Formula, System, Theory, Remark, "Average bond-vector change from doping in cation layer 7, counting from the positively polarized face [angstrom]"
"free-standing wz-ZnO(0001) (bulk space group P6_3mc, thickness of 7 cation layers)", "2×2 cell, with 2 × (OH⁻ added on the positive face and H⁺ added on the negative face), doped with 2 N for O and 1 O vacancy per 36 Å² cell, dopants in the outermost cation layer at the polarization's positive face", r²SCAN+rVV10, not checked against measurements, 0.00